| Formula | Symmetry | System | Theory | Remark | Result |
|---|---|---|---|---|---|
| gas-phase dissociative ionization e⁻ + MgCp(CF3) → Mg(CF3) + Cp⁺ + 2 e⁻ | - | - | PBE0-D3(BJ)//ωB97X-D3(BJ) | not checked against measurements | minimum energy thermochemically required for the reaction at 0 K 11.75 eV |
| low-cristobalite SiO2(101) (single-silanol coverage: 4.9 nm⁻²) | - | band of the C-C stretch of CH3 bonded to C (mixed with the skeletal bend at C bonded to three C and Hf; 2 modes per cell) at the reacting site after the step O-H* + Hf(MeCp)2Me(OMe) → O-Hf(MeCp)2Me* + MeOH, simulation cell of 1.6 nm² | r²SCAN+rVV10 | such values missed their lab check in r2SCAN+rVV10; the product may have lower forms | ω_harm (intensity-weighted mean) 643 1/cm; ω_harm (D in place of H) 585 1/cm |
| gaseous TeMe(NiPr2) | - | name: (diisopropylamido)(methyl)tellurium | ωB97X-D3(BJ) | - | Te(center)–C(ligand) distance 2.121 Å; Te–N distance 2.003 Å; C–Te–N angle 96 degrees |
| parallel bilayer of MgCl2 on GaS with its upper layer shifted 7/12 of the cell's long diagonal from AbbA AbC stacking | - | bottom-up site labels, anion sites upper case, layers lattice-matched by strain, AbbA BcA located at 1/3 | r²SCAN+rVV10 | not checked against measurements | E_rel vs. AbbA BcA stacking 6.57 meV per unit cell; interlayer gap Δz between the interfacial atomic planes 3.237 Å; potential step (top vacuum minus bottom vacuum) 84.6 mV |
| beta-Ga2O3 | C2/m, #12 | S-Be pair (S_O–Be_Ga), lowest-energy structure taken separately for each charge | DD-r²SCAN | not checked against measurements | trap level Et − Ev (1+/1-) 2.74 eV; pressure coefficient of the (+1/-1) transition level relative to the valence band maximum 4 meV/GPa; ∂(E_CBM − ε(+1/-1))/∂P 40 meV/GPa |
| zinc-blende GaP | F-43m, #216 | H-Cd pair (H_i–Cd_Ga), charge -1, spin 1/2, about C3v symmetry, nucleus: Ga with 4 P at 2.36 to 2.37 Å, 2.97 Å from the atom with the most spin, mean of 3 alike | HSE | this charge is never the stable one; the isotropic part lacks core polarization | ⁶⁹Ga isotropic hyperfine coupling 33.5 MHz; ⁶⁹Ga anisotropic hyperfine parameter b (A∥ = a + 2b) 0.26 MHz |
| gas-phase dissociative electron attachment e⁻ + Te(OH)(OtBu) → Te(OtBu) + OH⁻ | - | - | CCSD(T)//ωB97X-D3(BJ) | not checked against measurements | minimum energy thermochemically required for the reaction at 0 K 1.13 eV |
| gaseous GeHF2 | - | name: difluorogermyl radical | binary-encounter-Bethe (BEB) theory on G0W0 levels//ωB97X-D3(BJ) | not checked against measurements | electron collisional ionisation rate coefficient in a Maxwellian plasma with kT_e = 2 eV 6.2e-17 m³/s; electron collisional ionisation rate coefficient in a Maxwellian plasma with kT_e = 3 eV 6.1e-16 m³/s; electron collisional ionisation rate coefficient in a Maxwellian plasma with kT_e = 5 eV 4.9e-15 m³/s; electron collisional ionisation rate coefficient in a Maxwellian plasma with kT_e = 10 eV 3.1e-14 m³/s |
| amorphous In-Zn mixed oxide with a molar In-to-Zn ratio of 1:3 | - | H atom (neighbours Zn at 1.62 Å (which has 3 O), Zn at 1.75 Å (3 O); nearest O at 2.51 and 2.81 Å) at an O vacancy with one H 3.2 Å away (charge -1; as H on metal; the missing O was bonded to 4 Zn; the metals nearest to the vacant site are Zn at 1.5 Å, Zn at 1.6 Å, Zn at 2.0 Å, Zn at 2.7 Å and Zn at 3.2 Å) | HSE06 on r²SCAN geometries | such values missed their lab check, which had only other elements; a learned potential made the glass; it may ionize in a larger cell; metals trap two of the electrons, and in HSE06 such forms are almost never as stable as charge +1 | ²H QCC (C_Q) 0.052 MHz; quadrupole asymmetry parameter η 0.64 |
| Ge(110), with one H on each top Ge atom, after adsorbing 1.5 H per nm² | - | reaction 1/2 H2(g) → H(surface), 1.36 nm² cell | HSE06//r²SCAN+rVV10 | r2SCAN+rVV10 missed its lab check on metals; a rebuilt layer, which a real surface needn't reach | ΔEr averaged over coverage from 0 to this value 0.30 eV |
| the product complex of the gas-phase ligand exchange Rh(hfac)(CO)2 + SiH(CH3)3 → RhH(CO)2 + Si(CH3)3(OC(CF3)(CHC(CF3)(O))) | - | singlet; hfac: hexafluoroacetylacetonate | PBE0-D3(BJ)//ωB97X-D3(BJ) | not checked against measurements | enthalpy change from the free reactants at 298 K 24.0 kJ/mol |
| YAG (Y3Al5O12) | Ia-3d, #230 | Pb-for-Y substitution | DD-RSH-CAM | spin-orbit coupling matters here, and is left out; the host's gap may be too wide; this method missed its lab check | trap level Et − Ev (1+/1-) 3.82 eV; trap depth Ec − Et (1+/1-) 4.26 eV |
| SiC | P63mc, #186 | interstitial N atom at the Si-type core of the Frank partial of vacancy character, 4H polytype, b = 1/4[0001], u = ⟨11-20⟩, stacking-fault plane (0001), lowest-energy core model found, linear defect density 1 per 12.3 Å | r²SCAN | this method missed its lab check in Si; the clean core has a lower form, which was corrected for | Eb to the dislocation (Eb > 0 attractive), EF − E_VBM = 0.57 eV 5.61 eV; Eb to the dislocation (Eb > 0 attractive), EF − E_VBM = 1.74 eV 5.31 eV |
| antipolar orthorhombic HfO2 (Pbca) with 3.12 cat.% La, 3.12 cat.% Y and charge-compensating oxygen vacancies (1.56% of O sites) | - | fully relaxed, single Hf30LaYO63 SQS | r²SCAN+rVV10 | - | effective coordination number around La 6.3; mean bond length at La sites 2.399 Å; effective coordination number around Hf 6.7; mean bond length at Hf sites 2.131 Å; effective coordination number around Y 6.8; mean bond length at Y sites 2.262 Å |
| amorphous In-Ga-Zn-O (In:Ga:Zn = 1:2:1) | - | O atom (bonded to 2 In, 1 Ga and 1 Zn; 3.92 Å from the defect) at an O vacancy holding two H (charge +2; as one H on metal and a hydroxyl; the missing O was bonded to 2 Ga and 1 Zn; nearest metals Ga at 1.7 Å, Zn at 2.1 Å, Ga at 2.9 Å, Ga at 3.1 Å and Zn at 3.3 Å) | HSE06 on r²SCAN geometries | such values missed their lab check; a learned potential made the glass; includes a lasting rearrangement of the glass | C_Q (e²qQ/h) of ¹⁷O -2.05 MHz |
| Ta3N5 glass | - | reaction Ta-N + NH3 → Ta-NH2 + H-N of one molecule with one Ta-N bond, single representative site, r(Ta–N) = 2.04 Å, 6 N on the attacked Ta, 4 Ta on the leaving N, angles to the bond 99°/112°/127° | r²SCAN+rVV10 | a learned potential made the glass; other bonds change too | zero-point vibrational energy correction for the pre-reactive complex with respect to the separated molecule and glass 0.16 eV |
| β-Si3N4(0001) with 6.0 NH2/nm² and 6.0 NH/nm² | - | band of the Si-N stretch of NH2 bonded to Si (3 modes per cell) at the reacting site before the step N-H* + Hf(OMe)4 → N-Hf(OMe)3* + MeOH, simulation cell of 1.5 nm² | rev-vdW-DF2 | such values missed their lab check in r2SCAN+rVV10 | ω_harm (intensity-weighted mean) 811 1/cm |
| reaction RuCp2* → Ru(cyclo[CCHCHCHCH])(Cp)* + H* on Al-terminated RuAl(100) precovered with 14.9 Al per nm² | - | A = 1.61 nm² | r²SCAN+rVV10//rev-vdW-DF2 | the same calculation in rev-vdW-DF2 missed its lab check on clean surfaces' barriers; the layer is metastable; DFT didn't follow the whole path; it binds differently on the clean surface | change in transition-state energy from the clean surface, with both energies relative to the gas -0.20 eV |
| shorted Hf0.5Zr0.5O2-based FeCAP (Pca21 phase, (111) orientation) with Ir(111) electrodes | - | 6 cation planes thick, ordered alloy, fcc Ir strained to fit the film, abrupt single-domain model, polarization counted from cubic fluorite, with 1 O added for each outermost cation at its top interface, polarized toward the top interface | LDA on r²SCAN+rVV10 geometries | not checked against measurements | Δ(E_CBM − EF) at the top interface relative to the stoichiometric termination 0.77 eV |
| one Zr atom on free-standing monolayer 1H-MoSe2 with a vacancy of one Mo and all its six Se neighbours | - | - | r²SCAN+rVV10 | this method missed its lab check; includes a lasting relaxation of the sheet; the empty opening is metastable | binding energy at the most stable site, relative to the free atom (positive = bound) 9.20 eV; ΔETS for atom permeation, referenced to the gas-phase atom -8.66 eV; energy at the most stable site relative to bulk Zr -3.24 eV; transition-state energy for passing through the sheet, relative to bulk Zr -2.70 eV; most favorable site energy, adatom on the perfect sheet as reference -6.82 eV; transition-state energy for passing through the sheet, relative to an adatom on the pristine sheet -6.28 eV |
| the gas-phase ligand exchange AlH2F + SiH4 → AlH3 + SiH3F | - | - | CCSD(T)//ωB97X-D3(BJ) | not checked against measurements; the saddle lies below the separated products | activation enthalpy ΔH‡ at 298 K for the singlet pathway from isolated reactants 55.7 kJ/mol |
| gas-phase H2S activation by W(CO)5 through oxidative addition to yield WH(SH)(CO)5 | - | - | ωB97X-D3(BJ) | - | atomic charge of W in the first reactant from Hirshfeld population analysis 0.13 e; reacting S-H bond distance in reactant 2 1.34 Å; Mayer bond order of the second reactant's reacting sulfur–hydrogen bond 0.99; Hirshfeld charge of the sulfur atom in the second reactant -0.13 e |
| polar orthorhombic (Pca21) ZrO2 with La on 6.25% of the cation sites and compensating vacancies on 1.56% of the O sites | - | -2% biaxial strain relative to the polar phase's (111) plane, lowest-energy orientation for this phase, one Zr30La2O63 SQS cell | HSE06 on r²SCAN+rVV10 geometries | not checked against measurements | top of the occupied states relative to that of the polar orthorhombic Pca2_1 film, anion-aligned 0.00 eV; E_CBM − E_CBM(polar Pca21 film), aligned at the anions 0.01 eV |
| diamond cubic Si | - | O-Al pair (O_i–Al_Si), total spin moment of 0 μB in the +1 charge state and 1 μB in the 0 charge state | HSE | one charge is never the lowest (negative U); from an extrapolated curve; such values missed their lab check | relaxation energy in charge state +1, from the equilibrium geometry of charge state 0 0.62 eV; relaxation energy in charge state 0, from the equilibrium geometry of charge state +1 0.92 eV |